Calculated properties

Within r²SCAN, a (010)-oriented surface of monoclinic Mg5S3Se2 (#8) (film thickness 6.1 Å) is found to have a valence band maximum below the vacuum level of 6.2 eV.
monoclinic Pd7PtGe4Si4 (#6) was studied in GGA-PBE, where its DOS within ~0.4 eV of EF equals 0.272 states/eV per atom.
Within GGA-PBE, monoclinic indium gallium antimonide InGa2Sb3 (#8) (remark: doubtful: it relaxed to a cell whose proportions differ from the given one's by over 8%) is found to have a softest optical mode frequency at q = 0 (negative if unstable) of 44.63 cm^-1.
Within PBE+D3(BJ), P substituting for S (PS) (site 2 of 7) in trigonal Ge4S7Se (#156) (3.57% P-doped) is found to have a theoretical energy separation between the highest filled and lowest empty states of 0.000 eV.
The (0001) surface of SiGe (P-6m2) (6.5 Å film, hydrogen-capped) was studied in r²SCAN, where its valence band maximum below the vacuum level equals 4.7 eV.
monoclinic SnPtSSe3 (#6) was studied in GLLB-SC, where its hole effective mass (harmonic mean over directions) equals 0.300 mₑ.
P substituting for S (PS) (site 4 of 4) in trigonal zirconium tin sulfide ZrSnS4 (#156) (sublattice concentration 1/16) was studied in PBE+D3(BJ), where its largest on-site spin moment equals 0.204 Bohr magnetons.
Within PET-OMat-S (machine-learned potential), Sn substituting for Ga (SnGa) in CuAu-ordered GaAlAs2 (sublattice concentration 1/8) is found to have a substitution energy E_sub of 0.8 eV.
Within GGA-PBE, a (11-20)-oriented surface of trigonal InAlPSb (#156) (film thickness 4.3 Å) is found to have a surface energy σ of 0.3 J/m².
A (110)-oriented surface of tetragonal RuIr intermetallic (#123) (film thickness 5.7 Å) was studied in GGA-PBE, where its average nearest-neighbor distance equals 2.648 Å, its height difference between the highest and lowest nuclei in the film equals 3.682 Å and its min. internuclear distance equals 2.642 Å.
S substituting for N (SN) (next to 2 In and 4 Sc) in tetragonal scandium indium nitride ScInN2 (#123) (sublattice concentration 1/16) was studied in GGA-PBE (remark: doubtful: the moment doesn't fit the electron count, so bands are partly filled on this k-mesh), where its total spin moment per cell equals 0.532 Bohr magnetons and its largest on-site spin moment equals 0.027 Bohr magnetons.
Within GGA-PBEsol, a (110)-oriented surface of γ-CuTi-type TiAg (film thickness 4.1 Å) is found to have a work function Φ of 4.0 eV.